We ran MACE-MPA-0 (machine-learned potential) on Zr$_2$TaHfN$_4$ (P$\bar{6}$m2) and found that its elastic constant C44 is 128.2 GPa, its Poisson's ratio (Hill average) is 0.271, its longitudinal speed of sound in a polycrystal is 6.677 km/s, its transverse speed of sound in a polycrystal is 3.742 km/s and its elastic Debye temperature is 547.4 K.
When alpha-Zr (P6$_3$/mmc) ((0001) in-plane biaxial strain of -1%) is calculated with GGA-PBEsol, the lattice constant a is 3.150 Å, the lattice constant c is 5.171 Å, the density is 6.819 g/cm³, the mean distance to the nearest neighbour is 3.150 Å, the shortest distance from Zr to its first shell of neighbours is 3.150 Å and the longest distance from Zr to its first shell of neighbours is 3.161 Å. In experiments on unstrained Zr (P63/mmc), the density is 6520 kg/m³, or 6.52 g/cm³ (standard conditions). In experiments on unstrained Zr (cph, P63/mmc), a = 3.23, c = 5.15 Å.
We ran GFN1-xTB (tight binding) on ordered InP$_{0.5}$As$_{0.5}$ (I$\bar{4}$2d) (remark: without LO-TO splitting) and found that its highest zone-center phonon is 335 cm⁻¹.
We ran GGA-PBEsol on Ag2Ga3 (P-3m1) and found that its lowest optical phonon at the zone centre (negative if imaginary) is 53.10 cm⁻¹.